First-principles data

When the (001) surface of KO4I (I41/a) (9.7 Å film) is calculated with PBE, the IP is 7.84 eV.

We ran r2SCAN on a neutral nitrogen vacancy in ZrTiN₂ (P3m1, #156) (36-atom cell, from the pure elements) and found that its defect formation enthalpy ΔH_f is 3.31 eV.